PdPbBi [P213, no. 198] | r2SCAN+rVV10 | density 11.33 g/cm³ | energy above competing phases 74 meV/atom | cohesive energy 3.51 eV/atom | states at Fermi level 0.56 per eV per atom
KICl4 [P4/mcc, no. 124] | r²SCAN | calculated band gap 2.27 eV
BiCdO2Br [I4mm, no. 107] | r2SCAN+D3 | density 7.66 g/cm³
Cs2NaSbF6 [Fm-3m, no. 225] | DD-r2SCANH with spin-orbit coupling | excess of the least direct gap over the band gap by DD-r2SCANH 0.42 eV
LiMoP [F-43m] | r²SCAN | volume 14.8 Å³ per atom
YMgSn [Pnma, no. 62] | r2SCAN, from the Fermi surface | mean plasma frequency 2.70 eV
Mo3Al8 [C2/m, no. 12] | r²SCAN | formation energy -0.37 eV per atom
Ba2TiOF6 [Cc, no. 9] | r²SCAN | density 4.89 g/cm³ | energy above competing phases 7 meV/atom | cohesive energy 5.67 eV/atom
LuPb2 [I4/mmm, no. 139] | r2SCAN+rVV10 | formation energy -0.20 eV per atom
MgAg8Sb [P4/m] | r²SCAN | magnetic moment 0.00 μB per atom
Sc2ZrO5 [P-1, no. 2] | DFT-LDA | lowest optical vibration at Γ 116 cm⁻¹ | highest vibration at Γ, with the longitudinal shift 752 cm⁻¹ | mean frequency of the polar vibrations 244 cm⁻¹
BAsO3 [Cc, no. 9] | r²SCAN | volume 13.8 Å³ per atom
Hg2SCN [P-1] | r2SCAN, of the electrons alone | birefringence 1.882 | refractive index 3.009
Mo3Si4 [I4/mmm, no. 139] | r2SCAN, from the optical spectrum | plasma energy of the free electrons 2.43 eV
NaBiBr2F2 [Pmma, no. 51] | PBE+D3 | volume 20.1 Å³ per atom
MAX-phase Hf2SnN | anisotropic Eliashberg theory in PBEsol | superconducting temperature by anisotropic Eliashberg theory 0.6 K
BaIBr [P4/nmm, no. 129] | r²SCAN | formation energy -2.33 eV per atom
Ti2NbB4Cl2 [P-3m1, no. 164] | r2SCAN+rVV10 | density 4.65 g/cm³ | energy above competing phases 45 meV/atom | cohesive energy 6.20 eV/atom | states at Fermi level 0.23 per eV per atom
Zr2Cu2Zn [P4/mbm, no. 127] | GGA-PBEsol | volume 16.5 Å³ per atom
ZnPt(CN)4 [P-42m] | r2SCAN, of the electrons alone, at long wavelengths | refractive index 1.804 | birefringence 0.117
Na2Hg [P6/mmm, no. 191] | r²SCAN | density 5.36 g/cm³ | cohesive energy 1.00 eV/atom | states at Fermi level 0.481 per eV per atom
In3AsSe3 [Cm, no. 8] | r2SCAN+rVV10 | density 5.47 g/cm³ | cohesive energy 3.31 eV/atom
TiBeSi [P-6m2, no. 187] | r²SCAN | calculated band gap 0.00 eV
LiMgCdIn [F-43m, no. 216], wavelength: 250, thickness: 10 | PBEsol, from the optical spectrum | plasma energy of the free electrons 7.68 eV